Calculated properties

Calculations on a Si dangling bond (backed by three Si, a centre of the Pb family) near the interface of Si(001)/SiO2 interface, model 2 (1.2 Å into the Si from interface 2, total charge 0, reaction: Si-H + H′2 → Si-H′ + HH′) with r²SCAN+rVV10 (remark: one path at one site in one model; the same calculation in HSE06 missed its lab check) yield an E(TS) w.r.t. isolated passivated site (q = 0) + gas-phase H2 of 2.69 eV and an energy of the final configuration relative to an isolated uncharged passivated centre and one H2 molecule in vacuum of 0.19 eV. Calculations on a •N≡Ga3 center near the SiO2 interface with polar GaN surfaces (1.0 Å into the GaN from interface 2, the N face, (000-1), of GaN against SiO2, total charge 0, reaction: among the atoms of N-H + H′2, a step that breaks H-H and forms N-H and Si-H) with r2SCAN (remark: one path at one site in one model; a more direct path may be much lower; not checked against measurements) yield an E(TS) w.r.t. isolated passivated site (q = 0) + gas-phase H2 of 2.27 eV. With r²SCAN+rVV10, we obtain for an O dangling bond (backed by one Si) near the interface of SiO2 on Si0.75Ge0.25(001) strained to Si (5.3 Å into the amorphous SiO2 from interface 1, total charge 0, reaction: O-H + H′2 → O-H′ + HH′) (remark: one path at one site in one model; the same calculation in HSE06 missed its lab check) an E(TS) w.r.t. isolated passivated site (q = 0) + gas-phase H2 of 2.78 eV. Calculations on Si dangling bond back-bonded to one Ge, one O and one Si near the interface of HfO2/SiO2 on Si0.75Ge0.25(001) pseudomorphically strained to Si (0.6 Å into the Si0.75Ge0.25 from interface 1, the upper (001) face of Si0.75Ge0.25 against SiO2, total charge 0, reaction: Si-H + H′2 → Si-H′ + HH′) with HISS (remark: one path at one site in one model; an end point may not be fully relaxed; more than one step, with one saddle converged; the same calculation in HSE06 missed its lab check) yield an E(TS) w.r.t. isolated passivated site (q = 0) + gas-phase H2 of 2.54 eV.